First-principles data

Task: estimate the HSE06 on r2SCAN geometries result for an O atom (bonded to 2 Ga and 1 Zn at 1.81 to 1.97 Å) in amorphous mixed oxide of indium, gallium and zinc in the atomic proportions 1:3:6 (defect-free, quenched sample 7) (remark: such values missed their lab check; a learned potential made the glass).
Answer: quadrupole coupling C_Q of ¹⁷O 4.87 MHz

Task: estimate the ωB97M-V/SMD//B3LYP-D4 result for the second transition state in the aqueous oxidation of the Ga-P bond of Ga(OH)2(H2O)-PH2 (a cluster model of GaP) by H2O2 (1 further explicit water, etchant at 1 mol/L, multistep oxidation; at this point: 3 H transfers).
Answer: Ga-P Wiberg bond order (bond to the leaving group) 0.76, intrinsic atomic orbital charge on the central Ga 1.16 e and intrinsic atomic orbital charge on the leaving P -0.03 e

Q: What does HSE give for the C-C pair (C_{B}–C_{B}) in c-boron nitride (charge +1, spin 1/2, about Cs symmetry, nucleus: N with 1 C at 1.42 Å and 2 B at 1.53 Å, 2.09 Å from the atom with the most spin)?
A: The isotropic ¹⁴N hyperfine coupling a is 70.1 MHz, the axial ¹⁴N hyperfine coupling b (A∥ = a + 2b) is 9.06 MHz, the net spin on the atom (in its Voronoi cell) is 0.158 electrons, the net s spin on the atom (in its PAW sphere) is 0.023 electrons and the net p spin on the atom (in its PAW sphere) is 0.110 electrons.

Task: estimate the PBEsol on HSE06 geometries result for the vacancy-Y pair (V_{O}–Y_{Zr}) in tetragonal zirconium orthosilicate (ZrSiO₄) (space group I4₁/amd) (charge 0, spin 1/2, about Cs symmetry, nucleus: Zr with 8 O at 2.11 to 2.28 Å, 3.66 Å from the atom with the most spin) (remark: this charge is never the stable one; the isotropic part is numerically unsure by about 3 MHz; the isotropic part lacks core polarization).
Answer: isotropic ⁹¹Zr hyperfine coupling a -17.1 MHz

Task: estimate the HSE result for Cr on Si's site in Si2N2O (space group Cmc21) (charge -1, spin 3/2, about C1 symmetry, nucleus: O with 1 Si at 1.59 Å and 1 Cr at 1.84 Å, 1.84 Å from the atom with the most spin).
Answer: principal ¹⁷O hyperfine value (smallest in size) 0.99 MHz, principal ¹⁷O hyperfine value (middle in size) 3.50 MHz, principal ¹⁷O hyperfine value (largest in size) -6.11 MHz and core-polarization part of the isotropic ¹⁷O hyperfine coupling 1.72 MHz

Task: estimate the r2SCAN+rVV10 on rescaled rev-vdW-DF2 geometries result for outward S diffusion at the Si-terminated (101̄1) facet of hexagonal MoSi₂ (1.4 S atoms/nm², from its most stable site up to 2.15 Å deep to that on the surface) (remark: not checked against measurements; a host atom moved far off its site; metastable, as a structure with a displaced host atom lies over 1 eV lower; a lower minimum on the inner side makes the barrier from there higher; the saddle leads to a state with a displaced host atom).
Answer: overall barrier (without zero-point energy) 0.11 eV

Task: estimate the PBE0-D3(BJ)//ωB97X-D3(BJ) result for the insertion reaction WF₆ + GeH₂ → W(GeH₂F)F₅ in the gas phase (remark: the same calculation in ωB97M-V missed its lab check on transition metals' reaction enthalpies).
Answer: reaction enthalpy at 298 K -77.5 kJ/mol

Q: What does PBEsol ΔSCF on r2SCAN+rVV10 geometries give for a surface Hf atom (bonded to 4 F and 4 O; 2.2 Å below the adsorbate-free surface's top heavy atom; one of 2 alike) beside intact adsorbed benzotriazole on fluorinated monoclinic HfO₂(1̄11) surface (18.3 F/nm²) (coverage 0.76 per nm²) (remark: its lab check passed, but had no case like this; the surface is metastable, as it has a lower form; a bond of the surface opens; less sure for a transition metal in a compound)?
A: The core-level Hf 4f7/2 binding-energy shift (relative to the substrate's own line) is 0.84 eV.

Q: What does r2SCAN with half a core hole give for an O atom (neighbours Zn at 2.00 Å (which has 4 O), Zn at 2.00 Å (3 O), Zn at 2.14 Å (4 O), In at 2.22 Å (6 O); 3.25 Å from the defect) at an O vacancy (charge 0; the missing O was bonded to 4 Zn; nearest metals Zn at 1.6 Å, Zn at 1.8 Å, Zn at 1.8 Å, Zn at 2.2 Å and Zn at 2.7 Å) in amorphous indium zinc oxide with an atomic In:Zn ratio of 1:5 (remark: such values missed their lab check; a learned potential made the glass; it may ionize in a larger cell)?
A: The shift of the onset of the O K-edge absorption (relative to the same atom without the defect) is -0.18 eV and the shift of the centroid of the O K-edge absorption (relative to the same atom without the defect) is 0.05 eV.

Task: estimate the G₀W₀@r2SCAN + r2SCAN relaxation energies result for substitutional Mn on the Te site (Mn_{Te}) in paratellurite (tellurium dioxide) (remark: less sure for a partly filled d or f shell; the host's gap may be too narrow; not converged with the cell's size; not checked against measurements).
Answer: transition level above valence band (+3/+2) 0.68 eV

Q: What does r2SCAN+rVV10//rev-vdW-DF2 give for atomic C adsorbed on Al-terminated D023-ZrAl3(110) (remark: the same calculation in rev-vdW-DF2 missed its lab check)?
A: The formation energy (against CH4(g) and H2(g)) is 2.18 eV.

Task: estimate the LAK ΔSCF on r2SCAN geometries result for an O atom (neighbours Zn at 1.92 Å (which has 4 O), Zn at 1.97 Å (4 O), In at 2.19 Å (5 O), In at 2.20 Å (6 O); 2.67 Å from the defect) at an O vacancy holding one H (charge +1; as H on metal; the missing O was bonded to 2 In and 2 Zn; nearest metals Zn at 2.0 Å, In at 2.1 Å, In at 2.4 Å, Zn at 2.5 Å and Zn at 3.5 Å) in amorphous mixed oxide of indium, gallium and zinc in the atomic proportions 2:1:3 (remark: not checked against measurements; a learned potential made the glass; without the cell's charged background, about 0.2 eV higher per unit of positive charge).
Answer: core-level O 1s binding-energy shift (relative to its element's mean in the defect-free film) 0.47 eV

Q: What does GGA-PBEsol give for the band of the wag of SiH2 bonded to Cl and Si (one mode per cell) at the reacting site after the step SiH2Cl2(g) → SiH2Cl* + Cl* (at two neighbouring top atoms (bare Si and bare Si)) on Si(111) surface with all other sites capped by H (1.2 nm² cell) (remark: the product may have lower forms)?
A: The harmonic wavenumber is 757 cm-1.

Q: What does binary-encounter-Bethe (BEB) theory on G0W0 levels//ωB97X-D3(BJ) give for gaseous Sn(vinyl) (name: vinyltin) (remark: not checked against measurements)?
A: The total electron-impact ionization cross section at 8 eV is 0.417 Å², the total electron-impact ionization cross section at 10 eV is 1.20 Å², the total electron-impact ionization cross section at 12 eV is 2.30 Å², the total electron-impact ionization cross section at 15 eV is 3.85 Å², the total electron-impact ionization cross section at 20 eV is 6.21 Å² and the total electron-impact ionization cross section at 30 eV is 8.98 Å².

Task: estimate the r2SCAN+rVV10//rev-vdW-DF2 result for CH₃CH(CH₃)OH on Cp-precovered Rh(111) (1.9 Cp/nm²) (1.57 nm² cell) (remark: the same calculation in rev-vdW-DF2 missed its lab check on clean surfaces; the slab's lower magnetic state isn't used; the clean surface's cell may differ in width).
Answer: change in adsorption energy from the clean surface (positive if weaker) 0.17 eV

Q: What does r2SCAN+rVV10 give for the reaction Ta-N + HCl → Ta-Cl + H-N of one molecule with one Ta-N bond in vitreous Ta₃N₅ (at one 1.94 Å bond picked for a low product, with the attacked Ta bonded to 5 N, and the leaving N to 3 Ta at angles of 100° and 102° to the bond) (remark: this method missed its lab check on reaction energies; a learned potential made the glass; other bonds change too; the search is unsure in glasses with a metal; the molecule falls apart with no barrier; the attacked bond doesn't fully break)?
A: The reaction energy (from the free gas and the empty glass, negative if favourable) is -1.15 eV.

Q: What does r²SCAN give for an O atom (bonded to 3 Ga; 2.77 Å from the defect) (the lower in shift of 2 such) at an O vacancy with one H 2.9 Å away (charge -1; as H on metal; the missing O was bonded to 4 Ga; the metals nearest to the vacant site are Ga at 1.4 Å, Ga at 1.5 Å, Ga at 2.4 Å, Ga at 3.5 Å and Ga at 3.8 Å) in amorphous indium gallium oxide with an atomic In:Ga ratio of 1:5 (remark: not checked against measurements; a learned potential made the glass; metals trap two of the electrons, and in HSE06 such forms are almost never as stable as charge +1; without the cell's charged background, about 0.2 eV higher per unit of positive charge; with the core hole its sign may differ)?
A: The initial-state O 1s binding-energy shift (relative to its element's mean in the defect-free film) is 0.26 eV and the initial-state O 1s binding-energy shift (relative to the same atom without the defect) is 0.39 eV.

Q: What does transition-state theory with Eckart tunneling on PW6B95-D3(BJ)//ωB97X-D3(BJ) give for the gas-phase protolysis RhCl(CO)2 + CH3CH2OH → Rh(CH3CH2O)(CO)2 + HCl (remark: the same calculation in ωB97M-V missed its lab check on rates)?
A: The log10 of the rate constant in cm³ molecule⁻¹ s⁻¹ (100 °C, high-pressure limit) is -20.8, the log10 of the rate constant in cm³ molecule⁻¹ s⁻¹ (200 °C, high-pressure limit) is -19.6, the log10 of the rate constant in cm³ molecule⁻¹ s⁻¹ (300 °C, high-pressure limit) is -18.9 and the log10 of the rate constant in cm³ molecule⁻¹ s⁻¹ (400 °C, high-pressure limit) is -18.3.

Task: estimate the r²SCAN result for diffusion of the Si self-interstitial along the coincidence interface of Si-terminated CoSi2(111) with N-terminated wurtzite AlN(000-1) (matched at 9:13 surface cells, rotated by 13.9°, AlN strained by 0.7% and 0.7%) (remark: this method missed its lab check; an idealized interface; the defect's lowest form includes an antisite, and might come apart).
Answer: segregation energy from the same defect in bulk CoSi2 (negative if bound) -1.60 eV

Q: What does RPBE give for B diffusion along the Σ19 (116)[1-10] symmetric tilt grain boundary in bcc W (remark: the same calculation in r2SCAN missed its lab check; may depend on the cell's width)?
A: The activation energy including any defect formation (along [33-1]) is 3.46 eV, the activation energy in the easiest direction minus the bulk's is -0.17 eV and the activation energy in the easiest direction minus the bulk's, plus the segregation energy is -3.91 eV.

Task: estimate the r²SCAN result for an extra Ru atom in amorphous Zn2SiO4 (charge +2, mean over cells) (remark: a learned potential made the glass).
Answer: strain energy of the glass (at the start of migration) 4.38 eV

Task: estimate the LAK on r2SCAN geometries result for a Zn atom (neighbours O at 1.93, 1.94 and 1.95 Å; H at 1.68 Å; nearest metal Ga at 2.82 Å; 1.68 Å from the defect) at an O vacancy with one H 2.1 Å away (charge -1; as H on metal; the missing O was bonded to 1 Ga and 2 Zn; the metals nearest to the vacant site are Ga at 1.4 Å, Zn at 1.7 Å, Zn at 1.7 Å, Zn at 2.9 Å and Ga at 3.2 Å) in amorphous gallium zinc oxide with an atomic Ga:Zn ratio of 1:5 (remark: such values missed their lab check; a learned potential made the glass; metals trap two of the electrons, and in HSE06 such forms are almost never as stable as charge +1).
Answer: quadrupole coupling C_Q of ⁶⁷Zn 10.8 MHz and field-gradient asymmetry η 0.68

Q: What does rev-vdW-DF2 give for the reaction Al(EtCp)Cl2* → AlCl2* + (EtCp)* on Al/Ru-terminated RuAl(110) (remark: this method missed its lab check; an adsorbate's ring lies on the surface, and has nearly left its metal)?
A: The activation barrier from the adsorbed reactant is 0.38 eV.

Q: What does RPBE//rev-vdW-DF2 give for the reaction CH3CH2OH* → CH3CH2O* + H* on Ir(111) precovered with 7.8 Cl per nm² (1.03 nm² cell) (remark: the layer rearranges into a higher form than its reference, and a lower one may exist; the search may have missed a lower arrangement of the layer; the reactant is unbound in this method, so this means little)?
A: The activation barrier from the adsorbed reactant is 1.45 eV.

Q: What does r2SCAN+rVV10 give for single Re adatom on a free-standing pristine 1T-ZrS₂ monolayer (remark: not checked against measurements)?
A: The barrier to pass through the sheet from its deepest site is 1.80 eV.

Task: estimate the RPBE on r2SCAN geometries result for Zr_Nb substitutional defect in amorphous NbN (mean over sites) (remark: not checked against measurements; a learned potential made the glass).
Answer: substitution energy (against bulk Zr and bulk Nb) -1.00 eV

Task: estimate the r2SCAN-D4//ωB97X-D3(BJ) (ωB97X-V for some structures) result for the gas-phase formation of MoHF₄ and SiF(CH₃)₃ from MoF₅ and SiH(CH₃)₃ via ligand exchange (remark: not checked against measurements).
Answer: activation enthalpy at 298 K (from separated reactants, doublet path) 4.6 kJ/mol

Q: What does HSE give for substitutional Ag on the Hf site (Ag_{Hf}) in HZO (HfZrO₄) (space group Pc) (polar orthorhombic phase, Hf and Zr in alternate (001) planes, charge +1, spin 1, about C1 symmetry, nucleus: O with 2 Zr at 2.10 to 2.11 Å, 1 O at 2.19 Å and 1 Hf at 2.67 Å, 4.67 Å from the atom with the most spin) (remark: a lower, rearranged state exists)?
A: The isotropic ¹⁷O hyperfine coupling a is -23.2 MHz, the axial ¹⁷O hyperfine coupling b (A∥ = a + 2b) is -46.4 MHz, the quadrupole coupling eQVzz/h of ¹⁷O is -9.95 MHz, the field-gradient asymmetry η is 0.24, the net spin on the atom (in its Voronoi cell) is 0.578 electrons and the net s spin on the atom (in its PAW sphere) is 0.010 electrons.

Task: estimate the r²SCAN result for Ge on N's site in Ti2CN (space group I41/amd) (an ordered alloy) (remark: not checked against measurements).
Answer: solution energy (against bulk Ge and N2) 6.62 eV

Q: What does LAK on r2SCAN geometries give for an O atom (bonded to 2 In and 1 Zn; 3.44 Å from the defect) at an O vacancy with one H 3.4 Å away (charge -1; as H on metal; the missing O was bonded to 3 In and 1 Zn; the metals nearest to the vacant site are Ga at 1.6 Å, In at 1.7 Å, In at 2.4 Å, Zn at 3.0 Å and In at 3.6 Å) in amorphous mixed oxide of indium, gallium and zinc in the atomic proportions 2:1:1 (remark: such values missed their lab check; a learned potential made the glass; metals trap two of the electrons, and in HSE06 such forms are almost never as stable as charge +1)?
A: The quadrupole coupling C_Q of ¹⁷O is 3.80 MHz.

Q: What does HSE06 ΔSCF give for an O atom (bonded to 3 Hf at 2.00 to 2.17 Å; 3.5 Å from the defect's centre; 2.9 Å into the amorphous HfO2 from the interface) at an O vacancy with added H (charge +3; 0.5 Å into the amorphous HfO2 from the interface) in a stack of HfO₂-covered Si(001) (remark: atoms' shifts narrowly missed their lab check; one small model of the interface; includes a wider rearrangement of the stack; atoms move off their sites; the passivant doesn't stay bonded at the defect)?
A: The core-level O 1s binding-energy shift (relative to the same atom without the defect) is 1.04 eV.

Q: What does PBE0-D3(BJ)//ωB97X-D3(BJ) give for the pre-reactive complex for the protonolysis reaction In(CH₃O)Cl₂ + CH₃OH → In(CH₃O)₂Cl + HCl in the gas phase (singlet) (remark: not checked against measurements)?
A: The enthalpy at 298 K relative to the separated reactants is -79.3 kJ/mol.